Calculated properties

When Ni_i in amorphous As2Se3 (charge 0, mean over cells' lowest sites) is calculated with DFT (r2SCAN) (remark: not checked against measurements; a learned potential made the glass; the guest binds to a flaw of the glass in some cells), the dissolution energy relative to bulk Ni is -0.40 eV and the solution energy referenced to the isolated Ni atom is -4.99 eV. We ran PBEsol on r²SCAN geometries on Ru on Si's site in Ni2Si (Pnma) (rich limits set by the pure elements or spontaneous vacancies, ignoring other compounds) (remark: not checked against measurements) and found that its solution energy of Ru under Ni-rich conditions, relative to bulk Ru is 1.42 eV and its solution energy of Ru under Si-rich conditions, relative to bulk Ru is 3.29 eV. We ran DFT (r2SCAN) on Au_i in amorphous Cu50Zr50 (relaxed from the largest voids, mean over sites) (remark: not checked against measurements; a learned potential made the glass) and found that its dissolution energy relative to bulk Au is -0.74 eV. When Fe_i in amorphous HfO2 (charge -1, Fermi level at mid-gap, mean over cells' lowest sites) is calculated with HSE06 on r²SCAN geometries (remark: not checked against measurements; a learned potential made the glass; charge or spin leaves the guest in some cells; the glass settled further in some cells; this method may prefer other sites), the solution energy referenced to the isolated Fe atom is 0.73 eV. We ran optB86b-vdW on r²SCAN geometries on Zr on Ir's site in IrO2 (P42/mnm) (rich limits set by the pure elements or spontaneous vacancies, ignoring other compounds) (remark: not checked against measurements) and found that its solution energy of Zr under Ir-rich conditions, relative to bulk Zr is -6.83 eV and its solution energy of Zr under O-rich conditions, relative to bulk Zr is -9.67 eV. When Ag_i in trimolybdenum silicide (Pm-3n) is calculated with DFT (r2SCAN) (remark: not checked against measurements; it pushes an atom of Si off its site), the dissolution energy of Ag, referenced to bulk Ag is 8.26 eV. We ran DD-PBE0 on r²SCAN geometries on W dissolved interstitially in amorphous silicon nitride SiN:H with 20% H (charge 0, mean over cells' lowest sites) (remark: not checked against measurements; the glass is a bond-switching model) and found that its solution energy referenced to the isolated W atom is -5.19 eV. When Bi_i in amorphous Ru37Ta37N26 (relaxed from the largest voids, mean over sites) is calculated with PBEsol on r²SCAN geometries (remark: not checked against measurements; a learned potential made the glass), the dissolution energy relative to bulk Bi is 2.23 eV. When Fe on Ta's site in Ta2C (P-3m1) (rich limits set by the pure elements or spontaneous vacancies, ignoring other compounds) is calculated with DFT (r2SCAN) (remark: not checked against measurements), the solution energy of Fe under Ta-rich conditions, relative to bulk Fe is 2.46 eV and the solution energy of Fe under C-rich conditions, relative to bulk Fe is 1.36 eV. When Fe_i in amorphous Al2O3 (charge -1, Fermi level at mid-gap, mean over cells' lowest sites) is calculated with HSE06 on r²SCAN geometries (remark: not checked against measurements; a learned potential made the glass), the solution energy referenced to the isolated Fe atom is 1.37 eV. We ran HSE06 on r²SCAN geometries on an extra yttrium atom in H-free silicon oxycarbide glass containing 9% C (charge +1, Fermi level at mid-gap, mean over cells' lowest sites) (remark: not checked against measurements; the glass is a bond-switching model) and found that its solution energy referenced to the isolated Y atom is -5.66 eV. When S trapped at a vacancy of Ni in Ni2Al3 (P-3m1) (S next to 7 Al, including the vacancy's formation, S taken from S2 gas, removed Ni referred to the pure element) is calculated with DFT (r2SCAN) (remark: not checked against measurements), the solution energy E_sol excluding zero-point energy is 1.47 eV and the dissolution energy including zero-point vibrational energy is 1.50 eV.